First-principles data

compound, symmetry, system, theory, result
Mo2Ru3Ni, P-6m2, "(11-20) surface, 5.4 Å film", PBEsol, work function φ 4.38 eV
trigonal Ru7Rh5, #156, "Fe replacing Rh (site 4 of 5), 20% Fe", r2SCAN, N(E) within ~0.4 eV of EF 1.001 states/eV per atom; spin polarisation of the electronic states near the Fermi level -5.85 %; net spin magnetic moment per cell 2.648 μ_B; maximum site-projected spin moment 3.058 μ_B
Y6GaAs2, P-62m, -, r2SCAN, ΔHf -0.88 eV per atom
tetragonal BaCuCrAs2(100) slab, #119, 4.1 Å film, PBEsol, average distance from each atom to its closest neighbor 2.515 Å; height difference between the highest and lowest nuclei in the film 4.991 Å; shortest nearest-neighbor distance 2.303 Å